Pb₂SeSn₄Te₅ [P3m1, #156] by DFT-r2SCAN => lowest zone-center optical phonon frequency (negative if imaginary) -38.78 cm^-1
CMo₂N₂Zr [P3m1, #156] by DFT-PBEsol => elastic stiffness c33 428.0 GPa, elastic stiffness c44 114.4 GPa, ν_VRH 0.334, longitudinal wave speed cL in a polycrystal 7.413 km s⁻¹, shear sound speed (polycrystalline) 3.702 km s⁻¹, Debye temperature from elastic wave velocities 562.1 K
CuSnTi₂ [P4/mmm, #123] by DFT (LDA) => atomic volume 15.5 Å³ per atom
SrTaO3 [P4/mbm] by DFT-HSE06 => elastic stiffness c33 425.8 GPa, elastic stiffness c44 61.35 GPa, ν_VRH 0.298, longitudinal wave speed cL in a polycrystal 6.179 km s⁻¹, shear sound speed (polycrystalline) 3.314 km s⁻¹, Debye temperature from elastic wave velocities 468.5 K
OTiZr₃ [Pm3̄m, #221] by DFT-PBEsol (remark: without LO-TO splitting) => highest optical phonon frequency at Γ 518 cm^-1
As₄In₅Sb [Imm2, #44] by GFN1-xTB (tight binding) => atomic volume 29.3 Å³ per atom
FInMoO₄ [C2/m, #12], -3% [001] uniaxial strain by DFT-r2SCAN => unit-cell parameter a 9.141 Å, b-axis lattice constant 7.115 Å, theoretical density 4.153 g/cm^3, average distance from each atom to its closest neighbor 1.858 Å, shortest F–X distance (X in the first shell) 2.100 Å, d_max from F to its first coordination shell 2.128 Å
BaSn₂SrZn₂ [P3̄m1, #164] by HSE12 => atomic volume 30.1 Å³ per atom
As₂Bi₂La₆PSb [C2/m, #12] by TM (remark: doubtful: it includes the strain energy of another functional's geometry) => heat of formation -1.35 eV/atom
BiRbSe₂ [R3̄m, #166] by DFT-PBEsol => heat of formation -0.78 eV/atom
Sr2As2O2Te3 [C2/m] by DFT-PBEsol (remark: without LO-TO splitting) => highest optical phonon frequency at Γ 618 cm^-1
Au₂BaSe₂SnTe₂ [C2, #5] by optB88-vdW => average electron effective mass 0.41 mₑ
AlC₂InTi₄ [P6̄m2, #187] by DFT-r2SCAN => density of states N(E) averaged over approximately EF ± 0.2 eV 0.302 states/eV per atom
Si₂TiW [Imm2, #44] by SevenNet-l3i5 (machine-learned potential) => K0 171 GPa
Se₂Zr [Cmc2₁, #36] by SevenNet-0+D3(BJ) (machine-learned potential) => atomic volume 24.3 Å³ per atom
GeLu₃Se₂ [Immm, #71] by DFT-PBEsol => Debye temperature from elastic wave velocities 280.4 K
Cu₃Hf₂Pd [P4mm, #99] by DFT-PBEsol => atomic volume 15.1 Å³ per atom
TaNi6Sn [P4/mmm], +1% biaxial strain in the (110) plane by DFT-PBEsol => lowest zone-center optical phonon frequency (negative if imaginary) 111.5 cm^-1
CaO₃Pd [P6₃22, #182] by SevenNet-l3i5 (machine-learned potential) => heat of formation -1.41 eV/atom
ZrTiSe2Te2 [P3m1] by r2SCAN+rVV10 (remark: doubtful: it includes the strain energy of another functional's geometry) => heat of formation -1.18 eV/atom
Al4InP3Se3 [Pmm2] by DFT-HSE06 => calculated bandgap energy 1.89 eV
β-N₄Si₃, -1% [0001] uniaxial strain by DFT-r2SCAN => calculated bandgap energy 5.21 eV [measured: unstrained N4Si3 (amorphous): band gap = 5.0 eV (298 K)]
BaO₆Ta₂ [P4/mmm, #123] by DFT-PBEsol => heat of formation -3.07 eV/atom
As₂B₃InSb₂ [P4̄m2, #115] by DFT-PBEsol => atomic volume 18.9 Å³ per atom
PdCu2 [C2/m], -1.2% uniaxial strain along [100] by DFT-PBEsol (remark: without LO-TO splitting) => highest optical phonon frequency at Γ 253 cm^-1
GeNiPtSi [Pmm2, #25] by DFT-PBEsol => K0 172 GPa
GeInLa₂ [Amm2, #38] by DFT-HSE06 (remark: doubtful: it includes the strain energy of another functional's geometry) => heat of formation -0.79 eV/atom
Cd2Zn4S3Se3 [P3m1] by PET-MAD-S 1.6 (machine-learned potential) => heat of formation -0.85 eV/atom
TiRhAg2 [I4/mmm] by DFT-HSE06 => calculated bandgap energy 0.00 eV
La2ZnO4 [I4/mmm] by DFT-r2SCAN => reciprocal of the direction-averaged inverse hole effective mass 0.732 mₑ
SSn₇Te₆ [R3̄m, #166] by DFT-r2SCAN => lowest zone-center optical phonon frequency (negative if imaginary) -66.74 cm^-1
CaCdO₂ [P3₁21, #152] by PBEsol0+SOC => elastic stiffness c33 136.2 GPa, elastic stiffness c44 18.81 GPa, ν_VRH 0.393, longitudinal wave speed cL in a polycrystal 5.208 km s⁻¹, shear sound speed (polycrystalline) 2.190 km s⁻¹, Debye temperature from elastic wave velocities 294.2 K